- L12 ZrRh₃: DFT (r2SCAN) imaginary part of the interband dielectric function at 0.5 eV 12, imaginary part of the interband dielectric function at 0.75 eV 32, imaginary part of the interband dielectric function at 1 eV 63, imaginary part of the interband dielectric function at 1.25 eV 49, imaginary part of the interband dielectric function at 1.5 eV 36, imaginary part of the interband dielectric function at 2 eV 19
- WPt₁₂Cu₃ (space group P4/mmm): DFT (r2SCAN) imaginary part of the interband dielectric function at 3 eV 17, imaginary part of the interband dielectric function at 5 eV 5.8